O vacancy with 2 H atoms added near the interface between orthorhombic Hf₀.₅Zr₀.₅O₂(100) and amorphous Al₂O₃, 0.0 Å into the amorphous Al2O3 from interface 1 by HSE06 (remark: one site in one model; this method missed its lab check) -> Fermi-contact term A_iso for Zr-91, atom of highest spin density, q = +1 0.5 MHz